{"compound": "a 4-atom Ti cluster on bare TiN(100)", "system": "unreacted with the surface", "method": "GGA-PBEsol", "remark": "the same calculation in r2SCAN+rVV10 missed its lab check", "energy of the heaped or upright form less the flat-lying form [eV]": 2.69}
{"compound": "Ta4/MoS2 monolayer, freestanding, with 1 in 16 top S atoms vacant", "system": "unreacted with the surface", "method": "GGA-PBEsol", "remark": "the same calculation in r2SCAN+rVV10 missed its lab check; rests on an intact structure that is metastable against reacting with the surface; the flat form isn't level", "energy of the heaped or upright form less the flat-lying form [eV]": 0.93}
{"compound": "Ni6 cluster adsorbed on clean alpha-Al2O3(0001)", "system": "unreacted with the surface", "method": "rev-vdW-DF2", "remark": "the same calculation in r2SCAN+rVV10 missed its lab check; the flat form isn't level", "energy of the heaped or upright form less the flat-lying form [eV]": 0.48}